First-principles data

DFT (PBEsol) predicts that tetragonal RhK2CsO2 in #139 (+1% equibiaxial strain in (001)) has a magnetic moment per atom of 0.33 μB/atom.

DFT-LDA predicts that AlB2-type niobium diboride has a DOS near EF (about ±0.2 eV) of 0.353 states/eV per atom and an average vF of 8.057 10⁵ m/s.

DFT (PBEsol) predicts that Cr3Pd in Pm-3n has a longitudinal sound velocity vl (polycrystalline) of 6.259 km/s, a vt (polycrystal) of 2.761 km/s and a θD^el of 403.8 K.

BLYP gives orthorhombic Ti4N3O in #65 a DOS near EF (about ±0.2 eV) of 0.398 states/eV per atom.

HSE06+D3 predicts that monoclinic Nb2S9 in #15 has a unit-cell parameter a of 10.54 Å, a unit-cell edge length b of 12.39 Å, a c lattice constant of 7.863 Å, a theoretical density of 3.084 g/cc, a ⟨dNN⟩ of 2.145 Å and a β (conventional cell) of 95.71 °.

PBEsol+D3(BJ) predicts that CaC4O4 in I41/amd (-1.6% uniaxial strain along [100]) has a calculated VBM–CBM gap of 3.88 eV.

hybrid DFT (HSE06) gives MoZrTi2O8 in P422 a calculated VBM–CBM gap of 1.79 eV.

hybrid DFT (HSE06) predicts that cubic lanthanum hexaboride (LaB6) in #221 has a DOS near EF (about ±0.2 eV) of 0.107 states/eV per atom.

As measured, CdO (phase not stated) at ambient pressure has a band gap of 0.84 eV (indirect). DFT (PBEsol) gives hexagonal cadmium oxide (CdO) in #186 (at 16 GPa) a calculated VBM–CBM gap of 0.00 eV.

DFT (r2SCAN) gives cubic RuScNa2O6 in #225 a DOS near EF (about ±0.2 eV) of 0.329 states/eV per atom.

PET-OMat-S (machine-learned potential) predicts that D022 Pt3V has a compression modulus of 240 GPa.

MACE-MPA-0 (machine-learned potential) predicts that rhombohedral Al4Pt2Mo in #166 (keeping the CrPt2Al4 lattice) has a GH of 85.93 GPa, a Young's modulus E in the Hill approximation of 223.6 GPa, a C11 of 307.9 GPa, a C12 of 139.8 GPa, a C13 of 124.1 GPa and a C33 of 297.5 GPa.